Computed values

- orthorhombic CsK₂MoS₄ [#42]: r2SCAN+rVV10 5p-projected electron count per Cs site in the occupied bands 6.0, barycentre of the filled part of the Cs 5p band referenced to the valence band edge E_v -9.22 eV, 3p-projected electron count per K site in the occupied bands 6.0, barycentre of the filled part of the K 3p band referenced to the valence band edge E_v -14.72 eV, 4d-projected electron count per Mo site in the occupied bands 4.9, 3p-projected electron count per S site in the occupied bands 4.8
- C5H5N9 [P-1]: r2SCAN+rVV10 2p-projected electron count per C site in the occupied bands 2.6, barycentre of the filled part of the C 2p band referenced to the valence band edge E_v -5.58 eV, 1s-projected electron count per H site in the occupied bands 0.6, barycentre of the filled part of the H 1s band referenced to the valence band edge E_v -5.99 eV, 2p-projected electron count per N site in the occupied bands 3.1, barycentre of the filled part of the N 2p band referenced to the valence band edge E_v -5.14 eV
- orthorhombic PdRhY₂ [#26]: DFT (r2SCAN) 4d-projected electron count per Y site in the occupied bands 1.9, barycentre of the filled part of the Y 4d band referenced to the Fermi energy -2.30 eV, 4d-projected electron count per Rh site in the occupied bands 8.5, barycentre of the filled part of the Rh 4d band referenced to the Fermi energy -2.18 eV, 4d-projected electron count per Pd site in the occupied bands 9.3, barycentre of the filled part of the Pd 4d band referenced to the Fermi energy -3.49 eV
- monoclinic BeSe₂Zn [#8]: DFT (r2SCAN) 3d-projected electron count per Zn site in the occupied bands 10, barycentre of the filled part of the Zn 3d band referenced to the valence band edge E_v -6.48 eV, 4p-projected electron count per Se site in the occupied bands 4.8, barycentre of the filled part of the Se 4p band referenced to the valence band edge E_v -2.72 eV
- tetragonal Ba₂CuO₄Sc [#123]: DFT (r2SCAN) 5p-projected electron count per Ba site in the occupied bands 5.9, barycentre of the filled part of the Ba 5p band referenced to the valence band edge E_v -11.60 eV, 3d-projected electron count per Cu site in the occupied bands 9.5, barycentre of the filled part of the Cu 3d band referenced to the valence band edge E_v -1.70 eV, 3d-projected electron count per Sc site in the occupied bands 1.3, barycentre of the filled part of the Sc 3d band referenced to the valence band edge E_v -2.82 eV
- rhombohedral AlO₆ScZn₃ [#160]: DFT (r2SCAN) 3d-projected electron count per Zn site in the occupied bands 9.9, barycentre of the filled part of the Zn 3d band referenced to the valence band edge E_v -4.37 eV, 3d-projected electron count per Sc site in the occupied bands 1.2, barycentre of the filled part of the Sc 3d band referenced to the valence band edge E_v -3.07 eV, 3p-projected electron count per Al site in the occupied bands 0.7, barycentre of the filled part of the Al 3p band referenced to the valence band edge E_v -4.77 eV
- cubic GaLiPtRh [#216]: DFT (r2SCAN) 4p-projected electron count per Ga site in the occupied bands 2.3, barycentre of the filled part of the Ga 4p band referenced to the Fermi energy -3.75 eV
- Sc3Pt4In [R-3m]: DFT (r2SCAN) 5p-projected electron count per In site in the occupied bands 2.4, barycentre of the filled part of the In 5p band referenced to the Fermi energy -3.63 eV